DFT results

SiGe7 [P-4m2], -1.5% uniaxial strain along [001] / GGA-PBEsol / strain energy: 1.506 meV/atom / uniaxial normal stress (compression negative): -1.390 GPa
C2H2N2S [Pnma, orthorhombic] / r²SCAN+rVV10 / average volume per atom: 13.8 Å3/atom
Ti2IrPtCu2Al2 [P-4m2, tetragonal] / RPA@r²SCAN / E_f: -0.71 eV per atom
ordered MgS0.25Se0.5Te0.25 [I-42m, tetragonal] / SCAN0 / computed E_g: 4.39 eV
TiTa4Cr5 [P4/mmm, tetragonal] / GGA-PBEsol / average volume per atom: 14.2 Å3/atom
PbAs2S4 [R-3m, rhombohedral] / rev-vdW-DF2 / B_0: 43 GPa
CeGa [Cmcm, orthorhombic] / r²SCAN (remark: doubtful: the cell isn't fully relaxed) / N(E) within ~0.2 eV of E_F: 2.345 states/eV per atom / avg. Fermi velocity v_F: 0.757 10⁵ m/s / spin polarization around the Fermi energy: 82.24 % / highest spin moment of any atom: 0.925 Bohr magnetons
ordered Y3Ru2Zn0.5Cd0.5 [P4/mmm, tetragonal] / GGA-PBEsol / N(E) within ~0.4 eV of E_F: 0.626 states/eV per atom
FePt2Ni [I4/mmm, tetragonal] / GGA-PBEsol / average volume per atom: 13.1 Å3/atom
Co2Au3In2Bi [Pmm2, orthorhombic], 8 GPa / GGA-PBEsol / maximum distance from Au to its first-shell neighbors: 3.330 Å / relative volume change: -7.553 %
AlAsO4 (aluminum orthoarsenate) [C222_1, orthorhombic] / HSE / maximum distance from O to its first-shell neighbors: 1.746 Å
Kr (krypton) [Fm-3m, cubic] / HISS / computed minimum direct band gap: 9.284 eV / optical transition energy (median): 14.84 eV; vs lab value: Kr (solid, Fm-3m): band gap 11.61 eV
Co3Ni [R-3m] / DFT-LDA / E_f: 0.01 eV per atom
BaZnO2 [P3121] / r²SCANh / computed E_g: 3.69 eV
PdCo2PtGe2 [P3m1, trigonal] / HLE17 / N(E) within ~0.2 eV of E_F: 0.659 states/eV per atom
LiIrGe2O6 [R3, rhombohedral] / r²SCAN / E_f: -1.50 eV per atom